Simulation summary

Sc6RuGa2(10-10) surface [P-62m, #189] (6.6 Å film) was studied in r2SCAN, where its surface energy equals 1.4 J m-2.
Within HISS, EuHg(110) surface [Pm-3m, #221] (8.1 Å film) (remark: doubtful: it includes the strain energy of another functional's geometry) is found to have a surface energy of 0.6 J m-2.
B2 GdCu(110) surface (9.7 Å film) was studied in HSEsol (remark: doubtful: it includes the strain energy of another functional's geometry), where its surface energy equals 1.1 J m-2.
Within OFR2, AgAu3Sn(110) surface [C2/c, #15] (9.1 Å film) (remark: doubtful: it includes the strain energy of another functional's geometry) is found to have a surface energy of 0.7 J m-2.
Within r²SCAN+rVV10, CsCl-type ScCo(110) surface (6.5 Å film) is found to have a surface energy of 2.1 J m-2.
Within LDA, the (0001) surface of PtCu3 [P63/mmc] (8.4 Å film) (remark: doubtful: it includes the strain energy of another functional's geometry) is found to have a surface energy of 1.8 J m-2.
ZrCuGe(001) surface [P4/nmm, #129] (20.0 Å film) was studied in BEEF-vdW (remark: doubtful: it includes the strain energy of another functional's geometry), where its surface energy equals 1.9 J m-2.
UPdSn(10-10) surface [P63/mmc, #194] (8.5 Å film) was studied in PBEsol+SOC (remark: doubtful: the cells may be in different spin or electronic states, so their differences needn't come from the stated change), where its surface energy equals 1.4 J m-2.
Within r²SCAN+rVV10, Ni3Sn2Sb2(010) surface [Cm, #8] (8.1 Å film) is found to have a surface energy of 1.1 J m-2.
Within vdW-DF3-opt2, the (110) surface of VRh3Ga2 [P4/mmm] (8.0 Å film) (remark: doubtful: it includes the strain energy of another functional's geometry) is found to have a surface energy of 1.9 J m-2.
NiCu2Sn4(010) surface [C2/m, #12] (6.2 Å film) was studied in r²SCAN+rVV10, where its surface energy equals 1.1 J m-2.
Within r²SCAN+rVV10, HfAgGe2(101) surface [P4/nmm, #129] (3.6 Å film) is found to have a surface energy of 1.6 J m-2.
SnTe5(100) surface [P2/m, #10] (11.0 Å film) was studied in LDA (remark: doubtful: it includes the strain energy of another functional's geometry), where its surface energy equals 0.4 J m-2.
Mg5Y(101) surface [P4/mmm, #123] (16.7 Å film) was studied in PET-MAD-S 1.6 (machine-learned potential), where its surface energy equals 0.9 J m-2.
YCu4(001) surface [I4/mmm, #139] (6.7 Å film) was studied in HSE06 (remark: doubtful: it includes the strain energy of another functional's geometry), where its surface energy equals 1.2 J m-2.
Within r2SCAN, the (100) surface of ScMnSi [P4/nmm] (7.5 Å film) (remark: doubtful: it includes the strain energy of another functional's geometry) is found to have a surface energy of 1.9 J m-2.
Within PBEsol, LaHg2(11-20) surface [P6/mmm, #191] (12.5 Å film) is found to have a surface energy of 1.0 J m-2.
Ni2AuIn2(100) surface [P4/mbm, #127] (6.9 Å film) was studied in HSE06 (remark: doubtful: it includes the strain energy of another functional's geometry), where its surface energy equals 1.4 J m-2.
The (010) surface of Y2IrSi2 [C2/m] (8.3 Å film) was studied in vdW-DF-cx (remark: doubtful: it includes the strain energy of another functional's geometry), where its surface energy equals 2.1 J m-2.
Within HSE06, LiCdInSe3(010) surface [Cm, #8] (8.4 Å film) is found to have a surface energy of 0.3 J m-2.
Within HSE06, BaCuSi(001) surface [P213, #198] (6.5 Å film) (remark: doubtful: it includes the strain energy of another functional's geometry) is found to have a surface energy of 0.7 J m-2.
Within HSE12, NbV2Mo(110) surface [P4/mmm, #123] (6.5 Å film) (remark: doubtful: it includes the strain energy of another functional's geometry) is found to have a surface energy of 2.8 J m-2.
ordered W0.1Mo0.9(101) surface [P4/mmm, #123] (9.2 Å film) was studied in PET-OMAD-S (machine-learned potential), where its surface energy equals 3.5 J m-2.
Within rigid-ion Morse (force field), Ruddlesden-Popper Ba2ZrO4(100) surface (8.3 Å film) is found to have a surface energy of 1.2 J m-2.
LaRhAsO(100) surface [P4/nmm, #129] (4.1 Å film) was studied in AM05 (remark: doubtful: it includes the strain energy of another functional's geometry), where its surface energy equals 1.1 J m-2.
Within r²SCAN+SOC, BaHfSe3(001) surface [Cmcm, #63] (10.4 Å film) (remark: doubtful: it includes the strain energy of another functional's geometry) is found to have a surface energy of 0.4 J m-2.
TiPdAl(10-10) surface [P63/mmc, #194] (7.7 Å film) was studied in MACE-MPA-0 (machine-learned potential), where its surface energy equals 1.8 J m-2.
Within PET-OMat-S (machine-learned potential), ordered Mg0.25Cd0.25Zn0.5Te(11-20) surface [R3m, #160] (8.8 Å film) is found to have a surface energy of 0.2 J m-2.
Within HISS, the (110) surface of CaLa4Te5 [I4/mmm] (12.7 Å film) (remark: doubtful: it includes the strain energy of another functional's geometry) is found to have a surface energy of 0.4 J m-2.
Within WC, NiCu5(11-20) surface [P-3m1, #164] (6.3 Å film) (remark: doubtful: it includes the strain energy of another functional's geometry) is found to have a surface energy of 2.4 J m-2.
Within PET-MAD-S 1.6 (machine-learned potential), α-ruthenium tetraphosphide(010) surface [P21/c, #14] (7.0 Å film) is found to have a surface energy of 1.9 J m-2.
The (11-20) surface of Cs4KH5 [R-3m] (4.3 Å film) was studied in GAM (remark: doubtful: it includes the strain energy of another functional's geometry), where its surface energy equals 0.2 J m-2.